DFT results

Sc3GaN4 (space group Cmmm), -0.5% biaxial strain in the (010) plane
functional: DFT-r2SCAN
maximum first-shell bond length around gallium: 2.298 angstrom
out-of-plane strain normal to (010): 0.473 %

In3AlZn2Ti6 (space group I4mm)
functional: r2SCAN+SOC
remark: doubtful: it includes the strain energy of another functional's geometry
ΔE_f: -0.3 eV/atom

TiZnSc2O6 (space group R-3)
functional: DFT-r2SCAN
hole conductivity effective mass (directional harmonic mean): 1.104 m_0

ZnCo2Ba2 (space group R-3m)
functional: HSEsol
mean atomic volume: 30 Å³/atom

MoGeO2 (space group C2/m), -1% biaxial strain in the (010) plane
functional: PBEsol+DMFT
maximum long-time d-shell magnetic moment in the paramagnetic phase: 0.084 Bohr magnetons
maximum equal-time d-shell moment: 1.631 Bohr magnetons
quasiparticle mass renormalisation: 1.125

RuW2Ta (space group C2/m)
functional: DFT-r2SCAN
electron-phonon coupling constant λ: 0.608
electron mean free path (EMFP) at 300 K: 5.507 nm

Nb2TaTiSi2 (space group Immm)
functional: PET-OMat-S (machine-learned potential)
highest zone-center phonon frequency of the computed cell: 402.0 1/cm

NiSn (space group P63/mmc)
functional: PET-MAD-S 1.6 (machine-learned potential)
frequency of the lowest Γ-point optical mode (negative values denote imaginary frequencies): 134.8 1/cm